Calculated properties

r²SCAN gives LiTiNO (space group P-6m2) (on the lattice of LiHfNO) an average distance from each atom to its closest neighbor of 2.083 angstrom and an average Ti-site bond length (5 nearest neighbors) of 2.085 angstrom.

r²SCAN predicts that Hf2MoSiC4 (space group P3m1) (+2.25% uniaxial strain along [1-100]) has an a of 3.393 angstrom, a c-axis length of 11.22 angstrom, a density ρ of 7.973 g/cm3, an average distance from each atom to its closest neighbor of 2.002 angstrom, a shortest center-to-vertex distance in the C coordination polyhedron of 1.888 angstrom and a longest C bond length in the first coordination shell of 2.207 angstrom.